crystal & space group & case & method & remark & ¹⁹F isotropic hyperfine interaction A_iso [MHz] & anisotropic hf coupling A_aniso of ¹⁹F (A∥ = A_iso + 2A_aniso) [MHz] \\
\hline
monoclinic ZrO2 & P21/c & F on O's site next to Nb on Zr's site, charge 0, spin 1, on the O site with 3 Zr at a mean 2.09 Å, about C1 symmetry, nucleus: F with 2 Zr at 2.15 to 2.26 Å and 1 Nb at 2.22 Å, part of the defect, 2.22 Å from the atom with the most spin & PBEsol on HSE06 geometries & in a test radical the isotropic part was over 25% off the all-electron value & -5.19 & 10.6 \\